Formula & Functional & Result \\
\hline
Cmcm SrSn(010) on P63/mmc Ru(10-10) & r2SCAN+rVV10 & work of separation 2.15 J/m²; shortest distance across 2.75 Å; contact potential -2.75 eV \\
cubic Cu(100)/tetragonal Mo₂B(001) interface, lattice match 3 & r2SCAN+rVV10 & work of separation 3.92 J/m²; shortest distance across 2.54 Å; contact potential -0.445 eV \\
monoclinic BeP₂(110)/cubic AlSb(110) interface & r2SCAN+rVV10 & work of separation 0.760 J/m²; shortest distance across 2.32 Å; interface dipole 0.532 eV \\
Pm-3m FeRh(100) on P4/mmm FePt(001) & r2SCAN+rVV10 & work of separation 4.09 J/m²; shortest distance across 2.30 Å; contact potential -0.555 eV \\